First-principles data

r2SCAN run on tetragonal MgPd5P (P4/mmm) finished: average linear thermal expansion coefficient at 1000 K = 12.3 ppm/K, average linear thermal expansion coefficient at 1300 K = 12.4 ppm/K
r2SCAN run on L21 Co2MnGe finished: average linear thermal expansion coefficient at 1000 K = 11.0 ppm/K, average linear thermal expansion coefficient at 1300 K = 11.2 ppm/K
r2SCAN run on pyrite IrO2 finished: average linear thermal expansion coefficient at 100 K = 1.1 ppm/K, average linear thermal expansion coefficient at 200 K = 2.7 ppm/K, average linear thermal expansion coefficient at 300 K = 3.9 ppm/K, average linear thermal expansion coefficient at 400 K = 4.6 ppm/K, average linear thermal expansion coefficient at 500 K = 5.0 ppm/K, average linear thermal expansion coefficient at 700 K = 5.3 ppm/K [expt.: IrO2 (P42/mnm): linear thermal expansion coefficient 3.8 10⁻⁶/K (in the basal plane, 300 K)]
r2SCAN run on Li4(OH)3Br (P21/m) finished: average linear thermal expansion coefficient at 200 K = 24.0 ppm/K, average linear thermal expansion coefficient at 300 K = 28.0 ppm/K, average linear thermal expansion coefficient at 400 K = 30.0 ppm/K, average linear thermal expansion coefficient at 500 K = 31.0 ppm/K